Calculations on a vacancy of C next to a vacancy of Si in 4H-SiC (space group P63mc) (4H polytype, charge +1, spin 3/2, on the hexagonal site of C and the hexagonal site of Si, about C3v symmetry, nucleus: C with 3 Si at 1.84 to 1.85 Å, with the most spin, mean of 3 alike) with DD-PBE0 on HSE06 geometries (remark: a state with opposed spins is lower; not HSE06's ground state) yield a carbon-13 contact hyperfine coupling of 32.4 MHz, a dipolar part of the ¹³C hyperfine interaction, (A∥ − A_iso)/2 of 20.9 MHz and an integrated spin magnetization in the atom's Voronoi volume of 0.745 electrons.